DFT results

the reaction BOCH(CH2N(CH3)2)(CH3)* → dmap* + B* on Cu(111), dmap: 1-dimethylamino-2-propoxide | RPBE//rev-vdW-DF2 (remark: not checked against measurements) | reaction energy (each species adsorbed separately): 2.43 eV
perovskite SrTiO3 with 4 Ca for Sr in 8 formula units, one quasi-random cell, (001) film at 0% biaxial strain, space group Pm, pseudocubic axes a ≤ b | r2SCAN+rVV10 (remark: this method missed its lab check; the perovskite cell's tilts and polarity may come from its cation order; for one orientation of the dopants; the cell is polar, so this may be a frozen ferroelectric's response; r2SCAN+rVV10 missed a lab check of how strain shifts anatase's soft mode; omits the quantum motion that keeps real SrTiO3 non-polar) | soft-mode frequency along a: 48 cm-1 | soft-mode frequency along b: 30 cm-1 | soft-mode frequency along c: 97 cm-1 | soft-mode share of the ionic permittivity along a: 0.10 | soft-mode share of the ionic permittivity along b: 0.89 | soft-mode share of the ionic permittivity along c: 0.54
V_O+2H complex in a-In2O3, averaged across sites | DD-PBE0 (remark: a learned potential made the glass; not checked against measurements) | transition level below conduction band (+2/0): -0.92 eV | transition level below conduction band (+2/0, after any downhill hop at each charge): -0.81 eV
the reaction CHCO* → CH* + CO* on Mo(111) | RPBE//rev-vdW-DF2 (remark: not checked against measurements) | reaction energy (each species adsorbed separately): 0.20 eV
dried a-SiO2 with strained, exposed Si sites and 1.4 free OH/nm², MoCl5 adsorbed, lateral cell area 1.45 nm², under 10 Pa of gas | transition-state theory on HSE06-D3(BJ)//r2SCAN+rVV10 (remark: not checked against measurements; one patch of a glass that a learned potential made; the slab has a lower form) | log10 of the equilibrium fractional coverage by the intact molecule, ignoring reactions (250 °C): -4.7
HfO2/SiO2 on strained Si0.75Ge0.25(001) with the in-plane lattice constant of Si, O atom (bonded to 2 Si at 1.61 to 1.69 Å with an angle of 157°; 1.7 Å from the defect's centre; 0.1 Å into the amorphous SiO2 from the Si0.75Ge0.25/SiO2 interface at the channel's lower face) at a Si dangling bond (backed by two Ge and one O) (charge -1; at the Si0.75Ge0.25/SiO2 interface at the channel's lower face) in a stack | HSE06 ΔSCF (remark: atoms' shifts narrowly missed their lab check; one small model of the interface; the alloy is an ordered stand-in) | core-level O 1s binding-energy shift (relative to the same atom without the defect): -1.04 eV
dissociation of adsorbed CH2CH2CH2C into adsorbed CHCH2CH2C and H on Ir(111) | rev-vdW-DF2 (remark: this method missed its lab check) | activation barrier from the adsorbed reactant: 0.49 eV
gaseous Ni(CO)3(SMe2)⁺, doublet, cation of: tricarbonyl(dimethyl sulfide)nickel | ωB97X-D3(BJ) | largest C-Ni-S angle: 131 degrees
S–Ir pair (neutral atoms, isolated), lowest-energy state found, zero impact parameter, as a function of c.m. collision energy | scalar-relativistic CCSD(T) (remark: not checked against measurements; lacks spin-orbit coupling, which matters here) | distance of closest approach (at 1 eV): 1.612 Å | distance of closest approach (at 3 eV): 1.559 Å | distance of closest approach (at 10 eV): 1.444 Å | distance of closest approach (at 30 eV): 1.276 Å | distance of closest approach (at 100 eV): 1.046 Å
bare Pt(111), reaction RuO4 → RuO3* + O*, 1.07 nm² cell, gas at 10 Pa | transition-state theory on rev-vdW-DF2//r2SCAN+rVV10 (remark: this method missed its lab check on sticking probabilities; a structure isn't fully relaxed; its electronic state is in doubt; the product can fall back, so it assumes a further step that takes 1 s) | log10 of the net rate per site in s⁻¹, ignoring competing reactions (150 °C): -2.0 | log10 of the net rate per site in s⁻¹, ignoring competing reactions (250 °C): -1.7 | log10 of the net rate per site in s⁻¹, ignoring competing reactions (350 °C): -1.5 | log10 of the net rate per site in s⁻¹, ignoring competing reactions (450 °C): -1.9
bare Si(100), with buckled dimers (p(2×2)), C atom (bonded to 2 F, and to 2 Si of the surface) of intact adsorbed CF2, coverage 0.85 per nm² | PBEsol ΔSCF on r2SCAN+rVV10 geometries (remark: not checked against measurements) | core-level C 1s binding-energy shift (relative to C bonded to 2 F in gaseous CF2): -5.70 eV
hydroxylated m-ZrO2(-111) with 4.5 bridging OH/nm², reaction HfI4 → HfI3* + I*, A = 1.33 nm² per cell | rev-vdW-DF2//r2SCAN+rVV10 (remark: not checked against measurements) | reaction energy (from the separated reactants to the adsorbed products): -2.71 eV
zinc blende aluminum antimonide, Sn(Sb), defects of charge -1 at 1 × 10²⁰ cm⁻³, no scattering by free electrons or holes | PBEsol (partly with r2SCAN force constants) + T-matrix and Boltzmann transport (remark: the same calculation in r2SCAN missed its lab check on dopants that give free carriers; the defect's scattering is probably a little low; the change in the bonds probably reaches beyond the atoms calculated) | lattice thermal conductivity at 300 K (free paths limited by boundaries to 20 nm): 4.51 W/(m K) | lattice thermal conductivity at 300 K (free paths limited by boundaries to 100 nm): 10.5 W/(m K) | lattice thermal conductivity at 300 K (free paths limited by boundaries to 1000 nm): 22.3 W/(m K)
InGaZnO4 (amorphous, quench rate = 270 K/ps), Ga atom (bonded to 4 O; to 5 O without the defect; 2.39 Å from the defect) at an O vacancy holding two H (charge +2; as one H on metal and a hydroxyl; the missing O was bonded to 2 In and 2 Ga; nearest metals Ga at 1.8 Å, In at 2.0 Å, Ga at 2.4 Å, In at 2.6 Å and In at 3.7 Å) | r2SCAN meta-GGA (remark: not checked against measurements; a learned potential made the glass; without the cell's charged background, about 0.2 eV higher per unit of positive charge; with the core hole its sign may differ) | initial-state Ga 1s binding-energy shift (relative to its element's mean in the defect-free film): 0.65 eV | initial-state Ga 1s binding-energy shift (relative to the same atom without the defect): 0.35 eV
N(CH3)3 adsorbed on the W(110) surface | RPBE//rev-vdW-DF2 (remark: the same calculation in rev-vdW-DF2 missed its lab check) | adsorption energy (negative if bound): -0.17 eV | formation energy (against CH4(g), NH3(g) and H2(g)): 2.99 eV
the aqueous equilibrium [Sn(H2O)5]²⁺ + C3H2O4²⁻ ⇌ [Sn(C3H2O4)(H2O)2] + 3 H2O, ligand, in any protonation state: malonate | ωB97M-V/C-PCM//B3LYP-D4 with no outer waters (remark: the same calculation in ωB97M-V/SMD missed its lab check) | log10 of the binding constant at 25 °C: 30.2
rock salt AlN with Be on 12.5% of the cation sites and Si on 12.5% of the cation sites, stress-free, one quasi-random Al36Be6Si6N48 cell | DFT (PBEsol) (remark: not checked against measurements) | lattice constant a: 4.000 Å
adlayer of dmbd on Ru(10-11), 0.93 nm² cell, dmbd: 2,3-dimethylbutadiene | r2SCAN+rVV10//rev-vdW-DF2 (remark: not checked against measurements) | mean adsorption energy per adsorbate (negative if bound) (1.1 per nm²): -3.13 eV | mean adsorption energy per adsorbate (negative if bound) (2.2 per nm²): -2.96 eV | mean adsorption energy per adsorbate (negative if bound) (3.2 per nm²): -2.36 eV
otherwise H-covered Ge(110), reaction SiH2Cl* + H* → SiH2* + HCl(g) (elimination from an adsorbed fragment; the group's Cl leaves with the other site's H) at two bonded surface atoms (Ge-SiH2Cl and Ge-H), 1.36 nm² cell | RPBE//r2SCAN+rVV10 (remark: not checked against measurements; other bonds change too) | reverse barrier (from the adsorbed products): 0.21 eV | overall barrier (largest rise from any state to a later one, desorption included): 1.95 eV
Si–H oxidation in SiH(SiH3)2–H (Si model cluster) by HO2⁻(aq), reactants plus 3 explicit H2O, etchant conc. 1 M, multistep oxidative route | r2SCAN-D4/SMD//B3LYP-D4 (remark: this method missed its lab check) | Gibbs energy of the reactant complex relative to the separated reactants (25 °C): 26.4 kJ/mol | Gibbs energy of the first transition state relative to the separated reactants (Si-O forms, 25 °C): 30.1 kJ/mol | Gibbs energy of the intermediate relative to the separated reactants (adduct, 25 °C): 20.1 kJ/mol | Gibbs energy of the second transition state relative to the separated reactants (H-O forms, Si-H breaks, O-O breaks and H transfer, 25 °C): 38.6 kJ/mol | Gibbs energy of the product complex relative to the separated reactants (25 °C): -411.4 kJ/mol
one Ru atom adsorbed on the (111) face of TiN terminated by NH in place of every atom of the next N plane | r2SCAN+rVV10 (remark: this method missed its lab check on metal adatoms; an idealized termination; one such structure, met by chance) | adsorption energy from the free atom, once it has entered or rearranged the surface: -4.420 eV
titanium trialuminide (space group I4/mmm), hafnium diffusing by the vacancy mechanism, substituting for Al, as a complex with a vacant Al site | optB86b-vdW on r2SCAN geometries (remark: not checked against measurements; an upper bound; activation energies built on it missed their lab check) | migration barrier (within the (001) plane): 1.59 eV | upper bound on the migration barrier (in all three dimensions): 2.17 eV | top of the highest hop in which the guest moves (above the lowest guest-vacancy pair): 0.78 eV
single Ag_Si defect in the first atomic layer of Co/Si-terminated CoSi(100) | BEEF-vdW on rescaled rev-vdW-DF2 geometries (remark: the same calculation in rev-vdW-DF2 missed its lab check on pure metals) | segregation energy (from the like site 4.4 Å deep, negative if this site is favored): -1.52 eV
amorphous Ga-Zn-O with Ga:Zn = 5:1, O atom (bonded to 2 Ga and 1 Zn at 1.81 to 2.07 Å), melt-quench model no. 2, without defects | r2SCAN with semicore states (remark: such values missed their lab check; a learned potential made the glass) | quadrupole coupling C_Q of ¹⁷O: -4.29 MHz
a-InGaZnO (In:Ga:Zn = 1:2:1), O atom (bonded to 1 In and 2 Ga; 3.52 Å from the defect) at an O vacancy holding one H (charge +1; as H on metal; the missing O was bonded to 1 In and 2 Ga; nearest metals Ga at 1.9 Å, In at 2.0 Å, Ga at 2.9 Å, In at 3.1 Å and Zn at 3.3 Å) | LAK on r2SCAN geometries (remark: such values missed their lab check; a learned potential made the glass; includes a lasting rearrangement of the glass) | quadrupole coupling C_Q of ¹⁷O: 3.33 MHz
gaseous GeF(NH2)3, name: triaminofluorogermane | r2SCAN-D4//ωB97X-D3(BJ) (remark: not checked against measurements) | vertical ionization energy: 9.46 eV | adiabatic ionization energy: 8.73 eV
β-silicon nitride, Zn(Si), charge 0, spin 1, about Cs symmetry, nucleus: Si with 4 N at 1.66 to 1.76 Å, 3.52 Å from the atom with the most spin, mean of 2 alike | DD-PBE0 on HSE06 geometries (remark: the isotropic part lacks core polarization) | isotropic ²⁹Si hyperfine coupling a: 3.00 MHz | axial ²⁹Si hyperfine coupling b (A∥ = a + 2b): -0.21 MHz
the reaction Co(CH3CH(CH3)NCHCHNC(CH3)CH3)(iPr-dad)* → Co(iPr-dad)* + CH3CH(CH3)NCHCHNC(CH3)CH3* on Al/Co-terminated CoAl(110), iPr-dad: 1,4-diisopropyl-1,4-diazabutadiene | harmonic transition-state theory on rev-vdW-DF2 (remark: this method missed its lab check on barriers; the program warned about an electronic state; the barrier may be far too high, as the path may not begin at the reactant's lowest pose) | log10 of the forward rate constant in s⁻¹ (200 °C): -3.3 | log10 of the forward rate constant in s⁻¹ (300 °C): -0.5 | log10 of the forward rate constant in s⁻¹ (400 °C): 1.5
fifth transition state in the aqueous cleavage of the Si-N bond of Si(NHSiH3)2(NH2)-NH2 (a cluster model of silicon nitride) by water (helped by H3PO4), 3 further explicit waters, etchant at 1 mol/L, associative path; at this point: Si-O breaks | ωB97M-V/SMD//B3LYP-D4 | Si-N Wiberg bond order (bond to the leaving group): 0.50 | intrinsic atomic orbital charge on the central Si: 1.72 e | intrinsic atomic orbital charge on the leaving N: -0.74 e
homogeneous gas-phase protolytic reaction between SiCl4 and HN(CH3)2 producing SiCl3N(CH3)2 and HCl | ωB97M-V//ωB97X-D3(BJ) (remark: this method missed its lab check on activation energies) | activation enthalpy at 298 K (from separated reactants, singlet path): 30.5 kJ/mol
bare NiSi(010), in the setting Pnma, whose b is the shortest axis, Si atom (in CH3Cl2Si; bonded to C and 2 Cl, and to Si of the surface) of reacted SiMeCl3 (split into CH3Cl2Si (on Ni and Si) and Cl (on Si)), coverage 0.89 per nm² | r2SCAN ΔSCF on r2SCAN+rVV10 geometries (remark: not checked against measurements; the thin slab distorts; the surface is metastable, as it has a lower form; other products may be lower) | core-level Si 2p3/2 binding-energy shift (relative to Si bonded to C and 3 Cl in gaseous SiMeCl3, after adding the adsorbate-free surface's work function): -3.06 eV | initial-state part of the Si 2p3/2 shift (relative to Si bonded to C and 3 Cl in gaseous SiMeCl3, after adding the adsorbate-free surface's work function): -0.58 eV | final-state (screening) part of the Si 2p3/2 shift (relative to Si bonded to C and 3 Cl in gaseous SiMeCl3, after adding the adsorbate-free surface's work function): -2.48 eV
the aqueous reaction HF + Zn(OH)(OSn(OH)3)(H2O)2 → SnF(OH)3 + Zn(OH)2(H2O)2, undissociated molecules at 1 mol/L in pure water, no explicit solvent | LC-ωPBE-D3(BJ)/SMD//B3LYP-D4 (remark: checked against only a few measurements; the continuum hydrates HF too weakly) | Gibbs energy of reaction at 25 °C: -27.4 kJ/mol